Within HISS, a (0 1 0)-oriented surface of RbTlCdSe₂ (space group C2/m, no. 12) (8.8 Å thick layer) is found to have an ionization potential (IP) of 4.7 eV.